## diamond cubic Si, aluminum–boron defect pair (AlSi–BSi), charge -1, spin 1/2, about C3v symmetry, nucleus: Si with 4 Si at 2.36 to 2.40 Å, 3.61 Å from the atom with the most spin, mean of 3 alike
PBEsol on HSE06 geometries results
remark: probably depends on the cell's size
local spin population from Voronoi analysis: 0.032 electrons